Simulation summary

Q: What does DFT (r2SCAN) give for tetragonal CdMnSi (P4/nmm, tetragonal) (on the lattice of MgMnSi)?
A: The density of states within about 0.2 eV of the Fermi energy is 0.540 states/eV per atom, the spin polarization near the Fermi level is -23.19 %, the arithmetic mean of the Voigt and Reuss shear moduli is 43.04 GPa, the VRH-averaged elastic modulus E is 105.1 GPa, the elastic stiffness c11 is 104.6 GPa and the elastic stiffness c12 is 14.62 GPa.